compound & symmetry & theory & result \\
\hline
monoclinic AlVTe2O8 & P21/c, #14 & r2SCAN+rVV10 & Te 5p electron count per atom (filled states) 1.8; Te 5p-band center vs. VBM (occupied states) -4.25 eV; O 2p electron count per atom (filled states) 4.9; O 2p-band center vs. VBM (occupied states) -2.68 eV \\
tetragonal CaAu4Al8Si & P4mm, #99 & r2SCAN & Au 5d electron count per atom (filled states) 9.5; occupied Au 5d band center relative to the Fermi level -6.24 eV; Al 3p electron count per atom (filled states) 2.2; occupied Al 3p band center relative to the Fermi level -3.91 eV; Si 3p electron count per atom (filled states) 3.4; occupied Si 3p band center relative to the Fermi level -3.42 eV \\
monoclinic MnAlPa2O8 & C2/m, #12 & r2SCAN & Pa 5f electron count per atom (filled states) 1.5; Pa 5f-band center vs. VBM (occupied states) -2.04 eV; O 2p electron count per atom (filled states) 4.7; O 2p-band center vs. VBM (occupied states) -2.56 eV \\
Ba2Mg12Ge7 & P-3 & r2SCAN & Ba 5p electron count per atom (filled states) 6.0; Ba 5p-band center vs. VBM (occupied states) -14.07 eV; Ge 4s electron count per atom (filled states) 1.7; Ge 4s-band center vs. VBM (occupied states) -8.52 eV; Ge 4p electron count per atom (filled states) 4.5; Ge 4p-band center vs. VBM (occupied states) -2.32 eV \\
monoclinic ordered Rb1.5K0.5AuAs & Pm, #6 & r2SCAN+rVV10 & As 4s electron count per atom (filled states) 1.8; As 4s-band center vs. VBM (occupied states) -9.96 eV; As 4p electron count per atom (filled states) 4.4; As 4p-band center vs. VBM (occupied states) -1.61 eV \\
monoclinic KLiSrI4 & P21/m, #11 & r2SCAN+rVV10 & K 3p electron count per atom (filled states) 6.0; K 3p-band center vs. VBM (occupied states) -13.02 eV; I 5p electron count per atom (filled states) 5.7; I 5p-band center vs. VBM (occupied states) -1.30 eV \\
RbAg2MoBr8 & P-1 & r2SCAN+U+rVV10 & Br 4p electron count per atom (filled states) 5.4; occupied Br 4p band center relative to the Fermi level -2.25 eV \\
monoclinic Fr2Cr3Se6 & C2/m, #12 & r2SCAN+rVV10 & Cr 3d electron count per atom (filled states) 4.7; occupied Cr 3d band center relative to the Fermi level -1.86 eV; Se 4p electron count per atom (filled states) 4.7; occupied Se 4p band center relative to the Fermi level -2.38 eV \\
tetragonal Pd5SnAs & P4/mmm, #123 & r2SCAN & As 4s electron count per atom (filled states) 1.6; occupied As 4s band center relative to the Fermi level -12.62 eV; As 4p electron count per atom (filled states) 3.5; occupied As 4p band center relative to the Fermi level -5.12 eV \\
trigonal BaMnP2S8 & P-3, #147 & r2SCAN & Ba 5p electron count per atom (filled states) 6.0; Ba 5p-band center vs. VBM (occupied states) -12.10 eV; Mn 3d electron count per atom (filled states) 5.3; Mn 3d-band center vs. VBM (occupied states) -3.35 eV; P 3p electron count per atom (filled states) 2.8; S 3p electron count per atom (filled states) 4.6 \\
tetragonal AlPO4 & I-4, #82 & r2SCAN & Al 3p electron count per atom (filled states) 0.7; Al 3p-band center vs. VBM (occupied states) -4.18 eV; P 3p electron count per atom (filled states) 1.1; P 3p-band center vs. VBM (occupied states) -5.00 eV; O 2p electron count per atom (filled states) 5.1; O 2p-band center vs. VBM (occupied states) -2.50 eV \\
orthorhombic TlCuAmSe3 & Cmcm, #63 & r2SCAN+rVV10 & Tl 6s electron count per atom (filled states) 1.9; occupied Tl 6s band center relative to the Fermi level -4.47 eV; Tl 6p electron count per atom (filled states) 0.9; Cu 3d electron count per atom (filled states) 9.6; occupied Cu 3d band center relative to the Fermi level -2.38 eV; Am 6d electron count per atom (filled states) 2.3 \\
NiAuO2 & R-3m & r2SCAN+U & Ni 3d electron count per atom (filled states) 8.1; occupied Ni 3d band center relative to the Fermi level -3.29 eV; Au 5d electron count per atom (filled states) 9.3; occupied Au 5d band center relative to the Fermi level -3.92 eV; O 2p electron count per atom (filled states) 5.0; occupied O 2p band center relative to the Fermi level -4.13 eV \\
CdMnGa4S8 & P-4 & r2SCAN & Cd 4d electron count per atom (filled states) 10; Cd 4d-band center vs. VBM (occupied states) -7.77 eV; Mn 3d electron count per atom (filled states) 5.3; Mn 3d-band center vs. VBM (occupied states) -2.26 eV; Ga 4s electron count per atom (filled states) 1.0; Ga 4s-band center vs. VBM (occupied states) -7.58 eV \\
tetragonal TaFe2Pt & I-4m2, #119 & r2SCAN & Ta 5d electron count per atom (filled states) 4.1; occupied Ta 5d band center relative to the Fermi level -3.11 eV; Fe 3d electron count per atom (filled states) 6.7; occupied Fe 3d band center relative to the Fermi level -2.63 eV; Pt 5d electron count per atom (filled states) 8.9; occupied Pt 5d band center relative to the Fermi level -4.43 eV \\
ScTiZn2 & Fm-3m & r2SCAN & Sc 3d electron count per atom (filled states) 2.2; occupied Sc 3d band center relative to the Fermi level -1.62 eV; Ti 3d electron count per atom (filled states) 3.1; occupied Ti 3d band center relative to the Fermi level -1.26 eV; Zn 3d electron count per atom (filled states) 9.9; occupied Zn 3d band center relative to the Fermi level -7.25 eV \\
Ba2AlSbAs & P21/m & r2SCAN+rVV10 & Ba 5p electron count per atom (filled states) 6.0; occupied Ba 5p band center relative to the Fermi level -14.11 eV; Al 3p electron count per atom (filled states) 2.4; Sb 5s electron count per atom (filled states) 1.6; occupied Sb 5s band center relative to the Fermi level -9.76 eV; Sb 5p electron count per atom (filled states) 4.2 \\
hexagonal ordered NiIn0.5Ga0.5 & P63/mmc, #194 & r2SCAN & Ni 3d electron count per atom (filled states) 8.9; occupied Ni 3d band center relative to the Fermi level -1.81 eV; In 5s electron count per atom (filled states) 1.1; occupied In 5s band center relative to the Fermi level -6.15 eV; In 5p electron count per atom (filled states) 2.3; occupied In 5p band center relative to the Fermi level -3.66 eV \\
monoclinic Y6Sb5S & C2/m, #12 & r2SCAN+rVV10 & Y 4d electron count per atom (filled states) 2.0; Sb 5s electron count per atom (filled states) 1.5; occupied Sb 5s band center relative to the Fermi level -9.61 eV; Sb 5p electron count per atom (filled states) 3.9; occupied Sb 5p band center relative to the Fermi level -2.73 eV; S 3p electron count per atom (filled states) 4.8 \\
orthorhombic Sc3PtC & Imma, #74 & r2SCAN & Sc 3d electron count per atom (filled states) 1.7; occupied Sc 3d band center relative to the Fermi level -2.18 eV; Pt 5d electron count per atom (filled states) 9.0; occupied Pt 5d band center relative to the Fermi level -3.35 eV; C 2p electron count per atom (filled states) 3.6; occupied C 2p band center relative to the Fermi level -2.30 eV \\
orthorhombic HfZr5Co6 & Immm, #71 & r2SCAN & Hf 5d electron count per atom (filled states) 3.1; occupied Hf 5d band center relative to the Fermi level -2.49 eV; Zr 4d electron count per atom (filled states) 3.2; occupied Zr 4d band center relative to the Fermi level -2.44 eV; Co 3d electron count per atom (filled states) 7.7; occupied Co 3d band center relative to the Fermi level -2.47 eV \\
Er2Ni2In & Cmmm & r2SCAN & In 5p electron count per atom (filled states) 2.3; occupied In 5p band center relative to the Fermi level -2.20 eV \\
triclinic CeCl3·7H2O & P-1, #2 & r2SCAN+rVV10 & H 1s electron count per atom (filled states) 0.4; H 1s-band center vs. VBM (occupied states) -9.49 eV; Cl 3p electron count per atom (filled states) 5.6; Cl 3p-band center vs. VBM (occupied states) -3.57 eV \\
CsCl-type LuCd & Pm-3m, #221 & r2SCAN & Lu 5d electron count per atom (filled states) 2.5; occupied Lu 5d band center relative to the Fermi level -1.94 eV; Lu 4f electron count per atom (filled states) 14; occupied Lu 4f band center relative to the Fermi level -5.59 eV; Cd 4d electron count per atom (filled states) 9.9; occupied Cd 4d band center relative to the Fermi level -9.08 eV \\
hexagonal Nb4GeB2As & P-6m2, #187 & r2SCAN & Nb 4d electron count per atom (filled states) 4.2; occupied Nb 4d band center relative to the Fermi level -2.85 eV; Ge 4s electron count per atom (filled states) 1.4; occupied Ge 4s band center relative to the Fermi level -8.75 eV; Ge 4p electron count per atom (filled states) 2.7; occupied Ge 4p band center relative to the Fermi level -2.88 eV \\
rhombohedral K3PbIrO6 & R-3c, #167 & r2SCAN & K 3p electron count per atom (filled states) 6.0; K 3p-band center vs. VBM (occupied states) -12.60 eV; Pb 6s electron count per atom (filled states) 1.3; Pb 6s-band center vs. VBM (occupied states) -6.94 eV; Pb 6p electron count per atom (filled states) 0.9; Pb 6p-band center vs. VBM (occupied states) -3.58 eV \\
Ti3Nb2C4 & C2/m & r2SCAN & Ti 3d electron count per atom (filled states) 2.8; occupied Ti 3d band center relative to the Fermi level -3.00 eV; Nb 4d electron count per atom (filled states) 4.0; C 2p electron count per atom (filled states) 3.3; occupied C 2p band center relative to the Fermi level -3.73 eV \\
HfZrBi & I4mm & r2SCAN & Bi 6p electron count per atom (filled states) 3.5; occupied Bi 6p band center relative to the Fermi level -3.76 eV \\
rhombohedral HgIn2NpI6 & R3, #146 & r2SCAN+U & Hg 5d electron count per atom (filled states) 10; Hg 5d-band center vs. VBM (occupied states) -4.94 eV; In 5s electron count per atom (filled states) 1.9; In 5s-band center vs. VBM (occupied states) -2.95 eV; In 5p electron count per atom (filled states) 1.0; Np 6d electron count per atom (filled states) 2.3 \\
rhombohedral Gd6PuO12 & R-3, #148 & r2SCAN+U & Pu 5f electron count per atom (filled states) 4.7; Pu 5f-band center vs. VBM (occupied states) -1.94 eV; O 2p electron count per atom (filled states) 4.8; O 2p-band center vs. VBM (occupied states) -2.07 eV \\
monoclinic Zn2GaAl6 & C2/m, #12 & r2SCAN & Al 3p electron count per atom (filled states) 2.2; occupied Al 3p band center relative to the Fermi level -4.43 eV \\
trigonal Ag25Bi3O18 & P-3, #147 & r2SCAN & Ag 4d electron count per atom (filled states) 9.7; Ag 4d-band center vs. VBM (occupied states) -3.16 eV; Bi 6s electron count per atom (filled states) 1.5; Bi 6s-band center vs. VBM (occupied states) -8.88 eV; Bi 6p electron count per atom (filled states) 1.3; Bi 6p-band center vs. VBM (occupied states) -4.53 eV \\